First-principles data

2H-aluminium nitride, Sc–Zr complex (Sc_{Al}–Zr_{Al}), in the q = +1 charge state; r²SCAN (remark: such values missed their lab check); initial-state N 1s core-level binding energy shift relative to the pristine crystal for an atom 1.3 Å from the defect center 0.75 eV; initial-state N 1s core-level binding energy shift relative to the pristine crystal for an atom 2.0 Å from the defect center 0.62 eV; initial-state N 1s core-level binding energy shift relative to the pristine crystal for an atom 2.6 Å from the defect center 0.74 eV; initial-state N 1s core-level binding energy shift relative to the pristine crystal for an atom 2.7 Å from the defect center 0.74 eV; initial-state N 1s core-level shift (CLS) in binding energy vs. pristine bulk, mean over 2 atoms 3.1 Å from the defect centre 0.11 eV; initial-state N 1s core-level binding energy shift relative to the pristine crystal for an atom 3.5 Å from the defect center 0.86 eV
wurtzite gallium(III) nitride in P63mc, no. 186, Cd–Sn complex (Cd_{Ga}–Sn_{Ga}), in the q = 0 charge state; r²SCAN (remark: such values missed their lab check); initial-state N 1s core-level binding energy shift relative to the pristine crystal for an atom 1.3 Å from the defect center -0.13 eV; initial-state N 1s core-level binding energy shift relative to the pristine crystal for an atom 2.2 Å from the defect center 0.50 eV; initial-state N 1s core-level shift (CLS) in binding energy vs. pristine bulk, mean over 2 atoms 2.7 Å from the defect centre -0.59 eV; initial-state N 1s core-level shift (CLS) in binding energy vs. pristine bulk, mean over 2 atoms 3.2 Å from the defect centre 0.44 eV; initial-state N 1s core-level binding energy shift relative to the pristine crystal for an atom 3.6 Å from the defect center -0.62 eV; initial-state N 1s core-level binding energy shift relative to the pristine crystal for an atom 4.6 Å from the defect center 0.25 eV
h-boron nitride, Al–C complex (Al_{B}–C_{B}), defect charge +1, lattice constants taken from experiment; r²SCAN (remark: such values missed their lab check); initial-state N 1s core-level binding energy shift relative to the pristine crystal for an atom 0.8 Å from the defect center 1.51 eV; initial-state N 1s core-level binding energy shift relative to the pristine crystal for an atom 1.9 Å from the defect center 2.47 eV; initial-state N 1s core-level binding energy shift relative to the pristine crystal for an atom 2.1 Å from the defect center -0.33 eV; initial-state N 1s core-level binding energy shift relative to the pristine crystal for an atom 2.6 Å from the defect center 2.43 eV; N 1s binding energy shift from the defect-free crystal in the initial-state approximation, for one atom 2.8 Å from the defect centre (lower value of 2 site types at this distance) -0.51 eV; N 1s BE(defective) − BE(pristine), initial state only, single atom, higher-valued of 2 kinds of site at 2.8 Å from the defect centre 2.19 eV